DFT results

crystal & space group & case & observed & functional & remark & ΔH$_f$ [eV per atom] \\
\hline
Zn3InFeO6 & Cm & - & - & PBE+U & - & -1.81 \\
Cd3ZnS3Se & Pm & - & - & LDA & - & -0.72 \\
ordered Co$_2$Si$_{0.75}$Ge$_{0.25}$ & Pm & ferromagnetically ordered & - & GGA-PBEsol & doubtful & -0.46 \\
HfRuSr$_2$O$_6$ & P4/mmm & - & - & revPBE & doubtful: it includes the strain energy of another functional's geometry & -2.38 \\
MgGe$_2$TiO$_5$ & P3m1 & - & - & rVV10 & - & -1.97 \\
Pb3C2Ge & Cm & - & - & vdW-DF-cx & doubtful: it includes the strain energy of another functional's geometry & 1.21 \\
CuBa$_2$Se$_3$ & P-6 & - & - & SevenNet-l3i5 (machine-learned potential) & - & -1.14 \\
GeSe$_2$ (germanium(IV) selenide) & Fdd2 & - & GeSe2 (phase not stated): formation enthalpy = -90 kJ/mol (298 K) & PET-OMAD-S (machine-learned potential) & doubtful: it includes the strain energy of another functional's geometry & -0.22 \\
ordered GaAs$_{0.75}$P$_{0.25}$ & P-43m & - & - & r²SCAN & - & -0.47 \\
Ga$_2$NiRu & P4/mmm & - & - & r²SCAN & doubtful: it includes the strain energy of another functional's geometry & -0.38 \\
Ba3MgP2O & P4/mmm & - & - & SevenNet-l3i5 (machine-learned potential) & - & -1.26 \\
ordered Sn$_{2.5}$Ge$_{0.5}$C$_2$ & R3m & - & - & GGA-PBEsol & - & 0.76 \\
Zr$_2$LaNaO$_6$ & Pmma & Pmma ordered phase, 67% dissimilar pairs & - & GGA-PBEsol & - & -3.29 \\
TaHf5C4Si2 & P-3m1 & - & - & LDA & - & -0.91 \\
AgInO2 & P3m1 & - & - & LDA & - & -0.86 \\
ordered In$_{0.5}$Ga$_{0.5}$AlS$_3$ & R3 & - & - & GGA-PBE & - & -0.74 \\